## TiSnS2Te2 (P3m1)
r²SCAN+D3(BJ) results
remark: doubtful
D(E) averaged from about 0.4 eV below to about 0.4 eV above E_F: 0.343 states/eV per atom

## Ga3PdLa (I-4m2, No. 119)
DFT (LDA) results
D(E) averaged from about 0.4 eV below to about 0.4 eV above E_F: 0.432 states/eV per atom

## MoWTa2Se8 (Pmm2, No. 25), neutral Ta vacancy defect (site 2 of 2), 24-atom cell
PBE+D3(BJ) results
remark: doubtful: the average over energy may be far from the value at the Fermi level itself, and can even change the other way
D(E) averaged from about 0.4 eV below to about 0.4 eV above E_F: 0.569 states/eV per atom

## SnVSe4 (P2/m, No. 10)
DFT (LDA) results
D(E) averaged from about 0.4 eV below to about 0.4 eV above E_F: 0.632 states/eV per atom
spin polarization near E_F: 13.51 %
maximum local spin moment: 0.350 μB

## HfWO4 (P-1)
DFT-PBE results
D(E) averaged from about 0.4 eV below to about 0.4 eV above E_F: 0.472 states/eV per atom

## ordered Hf0.6Zr0.4N (C2/m, No. 12)
DFT-PBE results
D(E) averaged from about 0.4 eV below to about 0.4 eV above E_F: 0.327 states/eV per atom

## GeSi3C3Sn (P3m1, No. 156), Al at the Ge position, 1 in 4
DFT-r2SCAN results
D(E) averaged from about 0.4 eV below to about 0.4 eV above E_F: 0.136 states/eV per atom

## AgScGe (P31m, No. 157), Al at the Ge position (next to 6 Ag and 3 Sc), 1 in 18
r²SCAN+D3(BJ)-ATM results
D(E) averaged from about 0.4 eV below to about 0.4 eV above E_F: 0.229 states/eV per atom

## ZrWSe4, freestanding sheet
DFT-PBE results
D(E) averaged from about 0.4 eV below to about 0.4 eV above E_F: 0.528 states/eV per atom

## ordered Sn0.125Si0.875 (P3m1, No. 156)
DFT-PBE results
D(E) averaged from about 0.4 eV below to about 0.4 eV above E_F: 0.090 states/eV per atom

## Cr4FeCoB4 (P4/m)
DFT-PBE results
D(E) averaged from about 0.4 eV below to about 0.4 eV above E_F: 0.880 states/eV per atom
spin polarization near E_F: -4.19 %
maximum local spin moment: 1.627 μB

## LuRuB4 (Pbam)
DFT-r2SCAN results
D(E) averaged from about 0.4 eV below to about 0.4 eV above E_F: 0.180 states/eV per atom